First-principles data

According to HSE06, a near-interface V_Ge for HfO2/SiO2 on Si0.5Ge0.5(001) with the in-plane lattice constant of Si (Si0.5Ge0.5 side of interface 1 (upper (001) face, against SiO2), 1.7 Å deep, coordinated by 4 Si) (remark: one site in one model; one charge is only metastable; the defect moves or rebonds away from this site; includes a wider rearrangement of the stack; not converged with the cell's size; this method missed its lab check; includes rebonding) has a vertical level above valence band of Si0.5Ge0.5 (charge +1 to 0) of 0.15 eV and a mass-weighted displacement ΔQ between the charge states (+1/0) of 17.1 amu^½ Å. At the HSE06 level, V_Si near the fully strained Si0.5Ge0.5/Si(001) heterointerface (7.5 Å on the Si side of interface 1, site bonded to 4 Si atoms) (remark: one site in one model; one charge is only metastable; this method missed its lab check) shows a vertical level above valence band of Si0.5Ge0.5 (charge +1 to 0) of -0.19 eV, a relaxation energy after the vertical transition (charge +1 to 0) of 0.17 eV and a mass-weighted displacement ΔQ between the charge states (+1/0) of 5.7 amu^½ Å.